Calculated properties

HSE06 run on monoclinic HfO2 (P21/c), F on O's site next to Ti on Hf's site, charge 0, spin 1/2, on the O site with 3 Hf at a mean 2.08 Å, about C1 symmetry, nucleus: F with 2 Hf at 2.12 to 2.24 Å and 1 Ti at 2.21 Å, part of the defect, 2.21 Å from the atom with the most spin finished: net spin on the atom (in its Voronoi cell) = 0.018 electrons, net p spin on the atom (in its PAW sphere) = 0.003 electrons
PBEsol on HSE06 geometries run on 3C-silicon carbide (F4̄3m), substitutional beryllium impurity at the silicon site, 3C polytype, charge -1, spin 1/2, about C3v symmetry, nucleus: Si with 4 C at 1.88 to 1.89 Å, 3.47 Å from the atom with the most spin, mean of 3 alike finished: net spin on the atom (in its Voronoi cell) = 0.000 electrons
DD-PBE0 on HSE06 geometries run on diamond cubic Si (Fd-3m), Ga on Si's site next to interstitial Mn, charge 0, spin 2, about Cs symmetry, nucleus: Si with 4 Si at 2.33 to 2.36 Å, 4.82 Å from the atom with the most spin, mean of 2 alike finished: net spin on the atom (in its Voronoi cell) = 0.021 electrons
PBEsol on HSE06 geometries run on monoclinic zirconia, complex of a substitutional nitrogen impurity at the oxygen site and a substitutional yttrium impurity at the zirconium site, charge +1, spin 1/2, on the O site with 3 Zr at a mean 2.09 Å, about C1 symmetry, nucleus: Y with 6 O at 2.17 to 2.32 Å and 1 N at 3.02 Å, part of the defect, 3.02 Å from the atom with the most spin finished: net spin on the atom (in its Voronoi cell) = 0.000 electrons